## elementary step Al(CH₃)₂F* + * → Al(CH₃)₂* + F* on Mo(110)
optB88-vdW//rev-vdW-DF2 results
remark: the same calculation in rev-vdW-DF2 missed its lab check
apparent activation energy relative to the gas-phase reactant: -1.19 eV